- pristine Ru(0001) surface, reaction Et* → CH2=CH2* + H* (ligand's decomposition on a metal; following C2H6 → Et* + H), 1.01 nm² simulation cell: rev-vdW-DF2//r²SCAN+rVV10 (remark: not checked against measurements) E_rxn -0.21 eV, reaction energy for forming the product at the most favorable site found -0.41 eV
- amorphous Al2O3 bearing 7.2 OH groups per square nanometer, C atom (bonded to 3 H and Ga; one of 3 alike) of intact adsorbed GaMe3, at a coverage of 0.90/nm²: r²SCAN ΔSCF on r²SCAN+rVV10 geometries (remark: not checked against measurements; one small patch, and a learned potential made the glass; the surface is metastable, as it has a lower form; a bond of the surface opens) C 1s core-level shift relative to C bonded to 3 H and Ga in gas-phase GaMe3 -1.40 eV, initial-state part of the C 1s shift (relative to C bonded to 3 H and Ga in gaseous GaMe3) -0.60 eV, final-state (screening) part of the C 1s shift (relative to C bonded to 3 H and Ga in gaseous GaMe3) -0.80 eV
- initially bare Cu(110), after adsorbing 8.4 O per nm², removal of one surface atom as Cu(g), 0.72 nm² cell: rev-vdW-DF2//r²SCAN+rVV10 (remark: not checked against measurements; a rebuilt layer, which a real surface needn't reach; an upper bound) removal energy at the easiest site found, with any ligands taken from the surface 3.60 eV
- bare (-111) surface of monoclinic ZrO2, surface O atom (bonded to 2 Zr, and to B of the adsorbate; level with the adsorbate-free surface's top heavy atom) beside reacted B2H6 (rearranged), at a coverage of 0.75/nm²: r²SCAN on r²SCAN+rVV10 geometries (remark: other products may be lower) atoms-in-molecules (AIM) charge on O in the ground state -1.47 e, O Bader charge (core-hole state, incl. hole charge) -0.88 e
- isolated system of one neutral magnesium atom and one neutral niobium atom, lowest state found, positive when the dipole vector (− to +) points toward Nb: scalar-relativistic r²SCAN dipole at 1.8 Å internuclear separation 1.72 D, dipole at 2 Å internuclear separation 1.55 D, dipole at 2.2 Å internuclear separation 1.06 D, dipole at 2.4 Å internuclear separation 0.39 D, dipole at 2.6 Å internuclear separation -0.46 D
- H_i in a-In-W-O (In:W = 14:1), -1 charge state, OH with O bonded to In×3 (2.19/2.23/2.25 Å), d(H···O) = 1.67 Å to the next O: DFT-r2SCAN (remark: a learned potential made the glass; this method's wavenumbers just missed their lab check) calculated harmonic O-H stretch frequency 3059 1/cm, d(O–H) 0.995 angstrom, Bader atomic charge of H 0.61 e
- 4H-silicon carbide, V_Si-mediated As_Si diffusion, path: the lowest for long-range travel, charge +1: DFT-r2SCAN (remark: a change of spin could lower the barrier; a rival form or path lies close; not checked against measurements) migration volume (positive if pressure raises the barrier) 9.9 Å3, strain derivative of the migration barrier for biaxial strain in the (001) plane (tensile positive) -136 meV/%, lowest (signed) strain coefficient of the migration energy among orientations, under uniaxial tension along [100] -139 meV/%, max. dE_m/dε over orientations (uniaxial stress ∥ [100], tensile ε > 0) 115 meV/%
- a-InGaZnO (In:Ga:Zn = 1:1:4), O atom (bonded to 1 In and 3 Zn; 3.30 Å from the defect) at interstitial H (charge +1; as a hydroxyl; nearest metals Zn at 2.4 Å, Ga at 2.5 Å, Zn at 2.7 Å, Zn at 2.7 Å and Zn at 2.7 Å): HSE06 on r²SCAN geometries (remark: such values missed their lab check; a learned potential made the glass; includes a lasting rearrangement of the glass) ¹⁷O quadrupole coupling C_Q (eQV_zz/h) 3.03 MHz
- bare TiN(100), dicarbonyl(methylcyclopentadienyl)(nitrosyl)molybdenum adsorbed on a full inhibitor layer of acetic acid (bound by AcOH → C2H3O2* + ½ H2; 5.6 per nm²), less one molecule per cell,, 1.78 nm² cell: optB88-vdW//r²SCAN+rVV10 (remark: not checked against measurements; its electronic state is in doubt) molecular adsorption energy (negative if bound) -1.36 eV
- Ge (Fd-3m), interstitial Co at the Lomer edge dislocation, Burgers vector 1/2⟨110⟩, line along ⟨110⟩, glide plane (001), core structure: 5/7 ring, one defect per 16.1 Å of line: DFT-r2SCAN (remark: this method missed its lab check in Si; the clean dislocation would itself be charged; the crystal between the cell's cores is strongly sheared) defect–dislocation binding energy for q = +1, positive for attraction 0.14 eV
- InGaZnO4 quenched into the amorphous state at 3 K ps⁻¹, Ga atom (with a share of the trapped electrons; neighbours O at 1.83, 1.83 and 1.91 Å; nearest metal Zn at 2.57 Å; 1.46 Å from the defect) at an O vacancy (charge 0; the missing O was bonded to 2 In, 1 Ga and 1 Zn; nearest metals Ga at 1.5 Å, Zn at 1.8 Å, In at 2.0 Å, In at 2.5 Å and Zn at 3.3 Å): DFT-r2SCAN (remark: such values missed their lab check; a learned potential made the glass; the sign means little, as η is near 1) ⁷¹Ga quadrupole coupling C_Q (eQV_zz/h) 13.1 MHz, quadrupolar asymmetry 0.90
- an isolated pair of neutral O atoms, lowest electronic state found, spin-unrestricted: scalar-relativistic r²SCAN (remark: the basis may hold a barely bound electron too tightly) net number of unpaired electrons at 0.7 Å 2
- W(110) with 0.9×10¹⁴ cm⁻² Br adsorbed on the terrace, etch step *WBr + *Br → WBr2(g) (the W is an adatom, and takes Br from the terrace), in-plane supercell area: 1.13 nm2: rev-vdW-DF2//r²SCAN+rVV10 (remark: not checked against measurements; the initial surface has a lower form) reaction energy to the adsorbed products, before desorption -0.16 eV
- selenium-substituted ZnO in the wurtzite structure at an anion-site concentration of 4.17%, relaxed lattice, Zn48O46Se2 simulation cell, single ferroelectric domain: DFT-PBEsol (remark: the same calculation in r2SCAN+rVV10 missed its lab check) piezoelectric coefficient d33 11.4 pm/V, piezoelectric coefficient d31 -5.7 pm/V, piezoelectric coefficient d15 -13.4 pm/V, effective piezoelectric coefficient d33,f of a clamped film along c 5.81 pm/V
- GaN with dual cation substitution by Zn (16.7%) and Ti (16.7%) in the layered-hexagonal (h-BN-type) phase, layers held planar, zero pressure, one Ga32Zn8Ti8N48 SQS: r²SCAN+rVV10 (remark: not checked against measurements) relative energy with respect to the wurtzite phase 305.1 meV per formula unit
- amorphous HfO2 surface bearing 6.7 OH groups per nm², MoO2Cl2 adsorbed on a full inhibitor layer of butanethiol (bound by BuSH + OH* → C4H9S* + H2O; 3.3 per nm²), 1.19 nm² periodic slab model: transition-state theory on optB88-vdW//r²SCAN+rVV10 (remark: not checked against measurements; one patch of a glass that a learned potential made; with estimated vibrations) Arrhenius activation energy for molecular desorption (400 °C) 1.18 eV, common logarithm of k_des in s⁻¹ for the molecularly adsorbed species leaving intact at 250 °C 6.5, common logarithm of k_des in s⁻¹ for the molecularly adsorbed species leaving intact at 400 °C 9.1, common logarithm of k_des in s⁻¹ for the molecularly adsorbed species leaving intact at 550 °C 10.7
- wurtzite-type CoO(0001) surface with a bridging OH coverage of 5.7 nm⁻² (model of the native oxide of Co), reaction O-H* + HfCl4 → O-HfCl3* + HCl at a full inhibitor layer of butanethiol (bound by BuSH + OH* → C4H9S* + H2O; 5.7 per nm²), less one molecule per cell,, 1.40 nm² periodic slab model: HSE06-D3(BJ)//r²SCAN+rVV10 (remark: not checked against measurements; from a constrained structure, not a true saddle; the top may be a constrained point on the way into the layer) transition-state energy referenced to the reactants at infinite separation 0.07 eV, ΔE_TS, inhibited minus uninhibited surface, each at its best site 2.77 eV
- the gas-phase reaction HfCpMe3 → HfCpMe2 + Me: PBE0-D3(BJ) Hf-C bond distance to the departing ligand in the reactant complex 2.213 angstrom, total Wiberg-Mayer bond index to the leaving ligand 0.84, reciprocal of the compliance constant of the bond that breaks 187 N/m, net Bader charge on the leaving group in the reactant -0.58 e, electronic bond dissociation energy without fragment relaxation 384 kJ/mol
- a free-standing (11-20) film of 5 cation layers cut from α (corundum, R-3c) Ga2O3, indexed on a 5.0 × 5.0 × 13.4 Å cell, bare: one-shot HSE06 on r²SCAN+rVV10 orbitals and geometries (remark: not checked against measurements; the k-mesh can miss a band edge) mean IE of the two faces 8.27 eV, average electron affinity (EA) of the top and bottom surfaces 4.71 eV, calculated E_g (counting any surface states) 3.57 eV
- amorphous SiO2 slab bearing 4.1 OH per square nanometer of surface, band of the bend of OH bonded to Si (mixed with the rock of CH3 bonded to N; the higher in wavenumber of 2 such; one mode per cell) at the reacting site after the step O-H* + SiMe3(NMe2) → O-SiMe2(NMe2)* + CH4, slab model with a cell area of 1.5 nm²: rev-vdW-DF2 (remark: such values missed their lab check in r2SCAN+rVV10; one small patch, and a learned potential made the glass; the product may have lower forms) harmonic vibrational frequency 1170 1/cm
- the reaction Mo(CH3NCH2)(N(CH3)2)* → Mo(N(CH3)2)* + CH3NCH2* on Mo/N-terminated β-Mo2N(001): RPBE//rev-vdW-DF2 (remark: the saddle has no imaginary mode on a rigid slab) intrinsic activation energy of the surface step, from the adsorbed reactant 1.40 eV
- a shorted capacitor of wurtzite Al0.67Sc0.33N (0001) between W-ended WN(0001) electrodes, 8 cation planes thick, ordered alloy with zigzag chains of the rarer cation, NiAs-type WN strained to fit the film, abrupt single-domain model: self-consistent HSE06 on r²SCAN+rVV10 geometries (remark: not checked against measurements; a hybrid is unreliable in the metal) out-of-plane electric field in the film (negative when opposite to the polarization) 5.7 MV/cm
- 4-layer MoSe2 slab with the stacking sequence AbA-BaB-AbA-BaB, bottom-up stacking notation, uppercase anions: rev-vdW-DF2 with spin-orbit coupling (remark: not checked against measurements) VBM at Γ relative to the vacuum level above -5.235 eV, proportion of the valence-band-edge state localised in layer 1 from the bottom 10 %, proportion of the valence-band-edge state localised in layer 2 from the bottom 40 %, proportion of the valence-band-edge state localised in layer 3 from the bottom 40 %, proportion of the valence-band-edge state localised in layer 4 from the bottom 10 %, energy of the conduction band bottom at 0.56 of the Γ-to-K line with the top-side vacuum level set to zero -4.316 eV
- orthorhombic TiSi2 (titanium disilicide) (Cmcm, #63), C-for-Si substitution (C_Si), 4c Si position, closest atom Si at 2.38 Å: RPBE + defect scattering theory (remark: not checked against measurements) direction-averaged residual resistivity per atomic percent in the dilute limit 4.77 μΩ cm per at.%